Calculated properties

[RPBE//rev-vdW-DF2] PH3 adsorbed on the Al/Rh termination of RhAl(110) (remark: the same calculation in rev-vdW-DF2 missed its lab check): adsorption energy E_ads (negative = bound) = -1.09 eV
[transition-state theory on rev-vdW-DF2//r²SCAN+rVV10 (no better than guessing on published processes)] bare W(110) versus amorphous Si3N4 with 4.3 NH2 and 4.3 NH per nm², initial uptake of bis(cyclopentadienyl)dimethylhafnium after the inhibitor (dimethylamino)trimethylsilane (100 Pa; a full layer wherever it stays), precursor at 10 Pa (remark: this method missed its lab check on sticking probabilities; first steps on ideal surfaces, not a film's selectivity; one patch of a glass that a learned potential made; the slab has a lower form; this approach missed its lab check on selectivity; uptake on W(110) is rough): log10 of the uptake rate ratio of W(110) to Si3N4 at 150 °C = -13.0, log10 of the uptake rate ratio of W(110) to Si3N4 at 250 °C = -11.6
[r²SCAN+rVV10] RuAl(110)-supported Ru_4 cluster (bare support), no chemical reaction with the support (remark: this method missed its lab check; the slab's magnetism may be an artefact): energy of the heaped or upright form less the flat-lying form = 1.89 eV
[a collision-limit estimate on PBE0-D3(BJ)] gas-phase reaction [Nb(NH2)5]2 → 2 Nb(NH2)5 (remark: not checked against measurements): upper bound on log10(k∞/s⁻¹) at 200 °C = 8.9, upper bound on log10(k∞/s⁻¹) at 300 °C = 11.1, upper bound on log10(k∞/s⁻¹) at 400 °C = 12.7
[transition-state theory with Eckart tunneling on PW6B95-D3(BJ)//ωB97X-D3(BJ)] gas-phase reaction BCl3 + NH3 → BCl2NH2 + HCl (remark: the same calculation in ωB97M-V missed its lab check on rates): common logarithm of the high-pressure limiting rate coefficient in cm³ molecule⁻¹ s⁻¹ at 100 °C = -16.2, common logarithm of the high-pressure limiting rate coefficient in cm³ molecule⁻¹ s⁻¹ at 200 °C = -15.5, common logarithm of the high-pressure limiting rate coefficient in cm³ molecule⁻¹ s⁻¹ at 300 °C = -15.1, common logarithm of the high-pressure limiting rate coefficient in cm³ molecule⁻¹ s⁻¹ at 400 °C = -14.7
[r²SCAN-D4//ωB97X-D3(BJ)] the gas-phase ion-pair formation e⁻ + GaCl2(NH3) → GaCl2⁻ + NH3⁺ + e⁻ (remark: not checked against measurements): thermochemical onset at 0 K = 7.96 eV
[rev-vdW-DF2] one W adatom on the S-terminated face of free-standing Janus WSSe monolayer (2H phase) (remark: the same atoms are lower as another defect; such values missed their lab check): (+/0) CTL above the VBM = 0.33 eV, (+/0) CTL below the CBM = 1.42 eV, vacuum-referenced (+1/0) charge transition level = -5.31 eV, (0/−) CTL above the VBM = 1.55 eV, (0/−) CTL below the CBM = 0.19 eV, vacuum-referenced (0/-1) charge transition level = -4.09 eV
[CCSD(T)//ωB97X-D3(BJ)] dissociative ionization of gaseous SbFBr into SbBr + F⁺ + 2 e⁻ by electron impact (remark: not checked against measurements): thermochemical onset at 0 K = 21.63 eV
[PBEsol on r²SCAN geometries] bare W(100), one impact of a neutral 8 eV He atom, incident along the normal, on a line that passes 0.81 Å from W at the top and 1.67 Å from W 1.5 Å below the top, slab at 0 K, at the moment of the greatest force on the projectile (remark: not checked against measurements; one trajectory, not a mean): potential energy V (zero for the slab at rest with the projectile far away) = 5.46 eV
[r²SCAN-D4//ωB97X-D3(BJ)] gas-phase dissociative ionization e⁻ + Hf(EtCp)(NMe2) → Hf(NMe2) + EtCp⁺ + 2 e⁻ (remark: not checked against measurements; a ground state's spin is unsure): thermochemical onset at 0 K = 11.86 eV
[DD-PBE0] N on O's site in amorphous In-Ga oxide (In:Ga = 1:2), at an O site originally bonded to Ga at 1.88 Å, Ga at 1.94 Å, Ga at 2.03 Å, Ga at 2.07 Å, Fermi level at the conduction band minimum, against ½N2 and ½O2 (remark: a learned potential made the glass; not checked against measurements, and a related check on crystals missed; one site in one model): defect formation energy, q = +1 = 6.51 eV, defect formation energy, q = -1 = 3.54 eV
[rev-vdW-DF2] Mo(CO)5/MoSi2(10-11) (hexagonal phase, Si termination) (remark: the surface itself rearranges): smallest bond length between Mo of the adsorbate and Si of the surface = 2.50 Å, shortest Mo(adsorbate)–Mo(surface) bond length = 3.01 Å, smallest bond length between C of the adsorbate and Mo of the surface = 2.03 Å, smallest bond length between O of the adsorbate and Si of the surface = 1.77 Å, smallest bond length between C of the adsorbate and Si of the surface = 1.85 Å, maximum Mo-C bond length within the adsorbate = 2.27 Å
[ωB97M-V/C-PCM//B3LYP-D4 with no outer waters and a literature proton hydration energy] formation of [TiF(OH)4]⁻ from aqueous [TiF(OH)3(H2O)2] with release of H2O and H⁺ (remark: the same calculation in ωB97M-V/SMD missed its lab check): −log₁₀ K_a (T = 25 °C) = 5.9
[a collision-limit estimate on r²SCAN-D4//PBE0-D3(BJ)] gas-phase reaction Ga(guan) → Ga + guan, guan: N,N'-diisopropyl-2-dimethylamidoguanidinato (remark: not checked against measurements): upper bound on log10(k∞/s⁻¹) at 200 °C = -21.6, upper bound on log10(k∞/s⁻¹) at 300 °C = -14.8, upper bound on log10(k∞/s⁻¹) at 400 °C = -10.0
[PBE0-D3(BJ)//ωB97X-D3(BJ)] gas-phase electron-impact dissociative ionization e + Si3H8 → Si2H5⁺ + SiH3 + 2e (remark: not checked against measurements): thermochemical onset at 0 K = 10.85 eV
[r2SCAN meta-GGA] Ga2O3 in the amorphous state, Ga atom (bonded to 4 O; 3.52 Å from the defect) at an O vacancy holding one H (charge +1; as H on metal; the missing O was bonded to 3 Ga; nearest metals Ga at 1.8 Å, Ga at 2.0 Å, Ga at 2.9 Å, Ga at 3.0 Å and Ga at 3.4 Å) (remark: not checked against measurements; a learned potential made the glass; without the cell's charged background, about 0.2 eV higher per unit of positive charge; with the core hole its sign may differ): initial-state gallium 1s core-electron binding energy minus its mean value in the film without defects = 0.29 eV, initial-state Ga 1s core-level shift (CLS) from the same atom's binding energy in the pristine structure = 0.02 eV
[r²SCAN + Boltzmann transport with a constant relaxation time] Heusler ScPd2In [Fm-3m], r2SCAN structure (remark: this method missed its lab check on Hall coefficients for a constant mean free path; the lattice has imaginary phonons at 295 K in one or more functionals): ordinary Hall effect (OHE) coefficient at 295 K (weak field, negative for electrons) = 0.302 ×10⁻¹⁰ m³/C
[r2SCAN meta-GGA] polar o-Hf0.5Zr0.5O2 with 6.25% of the cations replaced by Sn, (001) film, equibiaxial strain -2%, one SQS realization, cell contents Hf15Zr15Sn2O64 (remark: not checked against measurements): one third of the trace of the static dielectric tensor at fixed strain = 21.7, through-thickness static dielectric constant at fixed strain = 23.6, mean high-frequency relative permittivity = 4.87, ε_a at fixed strain (static, long axis) = 18.9, ε_22^S (static) = 22.5, static dielectric constant parallel to the polarization axis c at constant strain = 23.6
[ωB97M-V//ωB97X-D3(BJ)] electron-induced heterolytic cleavage WOF2 → WF2⁺ + O⁻ in the gas phase (remark: not checked against measurements): thermochemical onset at 0 K = 14.51 eV
[ωB97M-V/SMD//B3LYP-D4] the aqueous reaction H2O + GeF(OH)2(SiH3) → GeF(OH)3 + SiH4, undissociated molecules at 1 mol/L in pure water, no explicit solvent (remark: checked against only a few measurements): ΔG_rxn at 25 °C = -21.8 kJ/mol, reaction electronic energy = -3.1 kJ/mol
[PBEsol ΔSCF on r²SCAN+rVV10 geometries] hydroxylated (-111) face of monoclinic-phase ZrO2 bearing 4.5 bridging OH groups per square nanometer, Si atom (bonded to 2 N and 2 C) of intact adsorbed SiMe2(NMe2)2, adsorbed at a surface density of 0.75 × 10¹⁴ per cm² (remark: its lab check passed, but had no case like this; a bond of the surface opens): silicon 2p3/2 ionisation energy referred to the adsorbate-free surface's vacuum level after calibration against a single measured line = 106.20 eV
[scalar-relativistic Hartree-Fock] pair of neutral Sc and Sb atoms in vacuum, collision: head-on, energy: CM frame, electronic state: lowest found (remark: not checked against measurements): minimum internuclear distance at a collision energy of 1 eV = 2.356 Å, minimum internuclear distance at a collision energy of 3 eV = 2.118 Å, minimum internuclear distance at a collision energy of 10 eV = 1.789 Å, minimum internuclear distance at a collision energy of 30 eV = 1.480 Å, minimum internuclear distance at a collision energy of 100 eV = 1.151 Å, minimum internuclear distance at a collision energy of 300 eV = 0.861 Å
[r²SCAN+rVV10] MgO(100) (clean surface), etch step PF3(g) → F (on 2 Mg) + PF2 (on 2 Mg and 1 O) (PF3 breaking its P-F bond), computational cell spanning 1.41 nm² in the surface plane (remark: the saddle covers only a later part of the step; the saddle may be that of another motion; so low a frequency is only rough): lower bound on the magnitude of the TS imaginary frequency = 89 cm^-1
[DD-PBE0 on HSE06 geometries] α-Al2O3 [R-3c], Ge on Al's site next to a vacancy of Al, charge +1, spin 3/2, about C3 symmetry, nucleus: Al with 6 O at 1.85 to 1.97 Å, 4.0 Å from the atom with the most spin, mean of 3 alike (remark: a state with opposed spins is lower; the ground state is unsure; the isotropic part lacks core polarization): ²⁷Al isotropic hyperfine coupling constant = 1.57 MHz, axial part b of the aluminum-27 hyperfine interaction (A∥ = A_iso + 2b) = 0.61 MHz
[RPBE] the Σ83 (735)[11-2] symmetric tilt grain boundary in fcc Cu (remark: the same calculation in r2SCAN missed its lab check): grain-boundary energy, γ_GB = 0.806 J/m2
[r²SCAN+rVV10] rock salt Al0.67Sc0.33N with Ti on 12.5% of the cation sites and compensating vacancies on 4.17% of the cation sites, stress-free, one quasi-random Al24Sc16Ti6N48 cell: average Bader charge per Al atom = 2.52 e, average Bader charge per Sc atom = 1.89 e, average Bader charge per Ti atom = 2.07 e, average Bader charge per N atom = -2.15 e
[r2SCAN meta-GGA] O vacancy with added N near the amorphous HfO2/amorphous InGaZn4O7 interface, in the amorphous HfO2, 0.2 Å away from interface 1 (remark: one site in one model; the glass itself may hold the carrier; includes a wider rearrangement of the stack; the same calculation in HSE06 missed its lab check): (+3/+2) charge transition level above the VBM of amorphous InGaZn4O7 = 0.55 eV, (+2/-1) charge transition level above the VBM of amorphous InGaZn4O7 = 1.01 eV, (+1/-1) charge transition level above the VBM of amorphous InGaZn4O7 = 1.05 eV
[r2SCAN meta-GGA] rhombohedral CaSi2 [R-3m], Si vacancy (V(Si)), Si 6c site with nearest-neighbor Si at 2.38 Å: point-defect relaxation volume from a 192-site supercell calculation = -9.8 Å³, separation between the vacancy center and the closest silicon atom = 2.10 Å
[r²SCAN-D4//ωB97X-D3(BJ)] gaseous NbI2⁻, quintet, anion of: niobium diiodide (remark: the singlet is spin-contaminated, so the true gap may differ much): relative electronic energy of the singlet (quintet = 0) = 0.77 eV
[r²SCAN+rVV10] clean SrO-terminated (001) surface of tetragonal SrTiO3, etch step CH3F(g) → CH3 (on 1 O) + F (on 2 Sr) (CH3F breaking its C-F bond), simulation cell with a 1.21 nm² cross-section parallel to the surface: ZPE correction to E_a (from the adsorbed state) = -0.07 eV, zero-point correction to the apparent activation barrier, measured from the separated reactants = -0.03 eV, ZPE correction to E_ads before reaction = 0.04 eV, change in zero-point energy from the separated reactants to the product = 0.02 eV
[r2SCAN meta-GGA] GSF configuration at 50% of the 1/6[11-2] slip vector on (111) in a chemically disordered fcc Cu0.667Zn0.333 alloy, without solute segregation (remark: not checked against measurements): generalised stacking-fault energy (GSFE) = 131 mJ/m²
[HSE06 on r²SCAN geometries] 4H polytype of SiC (P6₃mc) with aluminum substituted for 6.25% of its carbon atoms (3.0×10²¹ dopants per cm³), neutral dopant in a periodic supercell, hexagonal site with 4 Si neighbors, undoped r2SCAN lattice parameters, 3m site symmetry, without SOC (remark: not checked against measurements; another form is close in energy, and other methods may prefer it): computed mean energy of the second-lowest majority-spin impurity band in the gap (above the valence band edge) = 1.35 eV, computed bottom of the second-lowest majority-spin impurity band in the gap (above the valence band edge) = 0.98 eV, computed top of the second-lowest majority-spin impurity band in the gap (above the valence band edge) = 2.80 eV, filling of the second-lowest majority-spin impurity band in the gap = 94 %, share on Al of the second-lowest majority-spin impurity band in the gap = 23 %, projected weight on the aluminum dopant's neighbours of the second-lowest majority-spin impurity band in the band gap = 32 %